Simulation summary

crystal	space group	system	method	remark	result
Co3IrSb4TeSe3	R3	-	PET-OMat-S (machine-learned potential)	-	Debye characteristic temperature from elastic data 339.9 K
Ag2Pb2BrCl5	Cm	-	PET-MAD-S 1.6 (machine-learned potential)	-	bulk modulus 20 GPa
HfMo4Se10	P-3m1	using the HfSn4Se10 cell parameters	rVV10	doubtful: two programs disagree under rVV10	electronic density of states near the Fermi level (within about 0.4 eV) 0.629 states/eV per atom; DOS spin polarization near E_F 73.92 %; largest local magnetic moment (spin contribution) 1.880 Bohr magnetons
calcium pyroantimonate	C2/m	-	MACE-MPA-0+D3(BJ) (machine-learned potential)	without LO-TO splitting	highest phonon wavenumber at q = 0 (without LO–TO splitting) 798 cm⁻¹
ScTaO4	P21/c	-	LDA	-	formation enthalpy -3.55 eV atom⁻¹
HfSn3S8	R-3m	-	r2SCAN	without LO-TO splitting	highest phonon wavenumber at q = 0 (without LO–TO splitting) 337 cm⁻¹
ZrNi2P2	P-3m1	-	HSE06	doubtful: it includes the strain energy of another functional's geometry	formation enthalpy -0.98 eV atom⁻¹
LaYSe3	Fdd2	-	PET-OMAD-S (machine-learned potential)	-	bulk modulus 35 GPa
V5Sn	Cmmm	-	r2SCAN	-	calculated density 7.154 g/cm3; avg. NN distance r_NN 2.551 Å; lattice parameter a 4.346 Å; unit-cell parameter b 12.48 Å; cell parameter along the c axis 3.196 Å; ⟨d⟩ from the Sn site to its 14 NNs 2.872 Å
Ca2OTe	P4/nmm	-	MS-B86bl	-	formation enthalpy -2.25 eV atom⁻¹
InGaS2	P3m1	-	rVV10	-	hole effective mass (harmonic mean over directions) 0.208 m0; arithmetic mean of the Voigt and Reuss shear moduli 17.91 GPa; Young's modulus E in the Hill approximation 45.42 GPa; elastic modulus C11 83.88 GPa; elastic modulus C12 27.18 GPa
Fe5Al4Si	P4/mmm	biaxial ε_∥ = +1.5%, (110) plane	PBEsol	-	electronic density of states near the Fermi level (within about 0.2 eV) 1.042 states/eV per atom; DOS spin polarization near E_F -59.87 %; largest local magnetic moment (spin contribution) 0.784 Bohr magnetons; strain energy 6.446 meV/atom; average in-plane stress (σ_xx + σ_yy)/2 (tensile > 0) 5.835 GPa
SrAuZnSi2	I-4m2	-	HSE06	-	electronic density of states near the Fermi level (within about 0.2 eV) 0.184 states/eV per atom; arithmetic mean of the Voigt and Reuss shear moduli 54.54 GPa; Young's modulus E in the Hill approximation 133.9 GPa; elastic modulus C11 149.6 GPa; elastic modulus C12 34.83 GPa; elastic modulus C13 51.03 GPa
Ti2RhPtSi2	P-6m2	-	PBEsol	-	bulk modulus 202 GPa
Zn2CdGe3As6	C2	-	r2SCAN+SOC	doubtful: it includes the strain energy of another functional's geometry	formation enthalpy -0.16 eV atom⁻¹
Rh2PtIn	P4/mmm	-	r2SCAN	-	basal-plane ρλ 8.977 10⁻¹⁶ Ω m²; (ρλ)_c 8.233 10⁻¹⁶ Ω m²